{"compound": "Hf2MoZn2", "space_group": "Cmmm", "system": "(100) surface, 7.3 Å film", "method": "HSE06", "E_vac − EF [eV]": 3.6}
{"compound": "ordered SrS0.2Se0.8", "space_group": "I4/mmm, #139", "system": "neutral Se vacancy (site 1 of 2), 30-atom supercell, referenced to the pure elements", "method": "r2SCAN+rVV10", "remark": "doubtful: it includes the strain energy of another functional's geometry", "formation energy [eV]": 5.2}
{"compound": "C5 Nb1 Zr4", "space_group": "R-3m, #166", "system": "N dopant on a C site (site 1 of 3), x_N = 5%", "method": "PBEsol", "electronic DOS in a window of about ±0.4 eV centered on the Fermi energy [states/eV per atom]": 0.233}
{"compound": "ordered AgAlS0.5Se1.5", "space_group": "C2, #5", "system": "P dopant on a S site, 1-in-4 replacement", "method": "PBEsol", "substitution energy E_sub [eV]": 1.8}
{"compound": "Cu3 Fe1 O6", "space_group": "Cmmm, #65", "system": "F dopant on an O site (4-fold site), 1-in-18 replacement", "method": "PBEsol", "remark": "not the ground state", "electronic DOS in a window of about ±0.4 eV centered on the Fermi energy [states/eV per atom]": 0.609, "spin polarisation in the vicinity of the Fermi level [%]": 5.19, "total spin moment ms of the cell [Bohr magnetons]": 9.47, "maximum spin magnetic moment on a single atom [Bohr magnetons]": 2.912}
{"compound": "Cs2BrClF2", "space_group": "I4mm", "system": "neutral F vacancy (next to 1 Cl and 5 Cs), 30-atom cell", "method": "mTASK", "total spin moment ms of the cell [Bohr magnetons]": 0.999, "maximum spin magnetic moment on a single atom [Bohr magnetons]": 0.514}
{"compound": "Bi1 Ni2 Sc4 Zr1", "space_group": "Fmmm, #69", "system": "Pb dopant on a Bi site, 1-in-4 replacement", "method": "r2SCAN+SOC", "electronic DOS in a window of about ±0.4 eV centered on the Fermi energy [states/eV per atom]": 0.967}
{"compound": "kieserite-type H2NiSeO5", "system": "neutral O vacancy (next to 2 H), supercell of 36 atoms", "method": "r²SCAN", "mean radial displacement of the defect's first coordination shell (positive outward) [Å]": -0.690, "maximum host-atom displacement [Å]": 0.725}
{"compound": "Cr1 Ru1 Ta2", "space_group": "Fm-3m, #225", "system": "Cu dopant on a Ru site, 1-in-8 replacement", "method": "HSE06", "substitution energy E_sub [eV]": 2.1}
{"compound": "Fe5 Rh1", "space_group": "C2/m, #12", "system": "(100) facet, d_slab = 17.2 Å", "method": "PBEsol", "electronic DOS in a window of about ±0.2 eV centered on the Fermi energy [states/eV per atom]": 0.993, "spin polarisation in the vicinity of the Fermi level [%]": -8.85, "maximum spin magnetic moment on a single atom [Bohr magnetons]": 2.957}
{"compound": "Br1 Ca1 O1", "space_group": "C2/m, #12", "system": "freestanding sheet, 1-layer", "method": "r2SCAN+D3(BJ)", "cleavage energy [J/m^2]": 0.2}
{"compound": "Cs1 Nb1 O8 P2", "space_group": "C2/m, #12", "system": "neutral interstitial P, 36-atom supercell, referenced to the pure elements", "method": "r²SCAN", "formation energy [eV]": 3.3}